With RPBE//rev-vdW-DF2, we obtain for the reaction AlBrCl3* → AlCl3* + Br* on Al/Sc-terminated Al3Sc(111) an activation barrier from the adsorbed reactant of 0.31 eV.